We ran DFT-r2SCAN on trigonal RbLiHgF6 (#149) (using the KLiHgF6 cell parameters) and found that its calculated Eg is 0.0 eV. We ran CHGNet 0.3.0 (machine-learned potential) on δ′-NbN (#194) (-1.5% uniaxial deformation along [1-100]) (remark: without LO-TO splitting) and found that its top zone-centre optical mode is 380 cm⁻¹. We ran DFT-PBEsol on Nb4Ir (I4/m) and found that its elastic stiffness constant C33 is 318.9 GPa, its elastic stiffness constant C44 is 71.98 GPa, its Poisson's ratio νH in the Hill approximation is 0.335, its polycrystalline longitudinal sound velocity is 5.422 km/s, its vt (polycrystal) is 2.699 km/s and its Debye temperature derived from elastic moduli is 352.5 K. We ran HSEsol on hexagonal SrBaNI (#187) and found that its calculated smallest direct gap is 2.456 eV. When YRh2NiB (P4/mmm) (-2% uniaxial strain along [100]) is calculated with PET-MAD-S 1.6 (machine-learned potential) (remark: without LO-TO splitting), the top zone-centre optical mode is 560 cm⁻¹. We ran DFT-r2SCAN on triclinic Fe4GaZn (#2) and found that its electronic DOS in a window of about ±0.4 eV centered on the Fermi energy is 0.401 states/eV per atom, its spin polarisation near the Fermi level is -17.37 %, its highest Gamma-point phonon wavenumber of the calculated cell is 285.3 cm⁻¹ and its largest local spin magnetic moment μ_spin is 2.604 Bohr magnetons. We ran DFT-HSE06 on rhombohedral ordered Mg0.6Zn0.4O (#166) ((0001)-plane biaxial strain: +0.8%) and found that its calculated Eg is 4.6 eV. We ran EAM (force field) on orthorhombic ordered Mo0.625W0.375 (#65) and found that its atomic volume is 16 Å^3/atom.